LDA predicts that NbTaGa2O8 (Cm) (remark: doubtful: it includes the strain energy of another functional's geometry) has an energy of mixing from GaNbO4 and GaTaO4 in the C2/m structure of 0.258 meV/atom.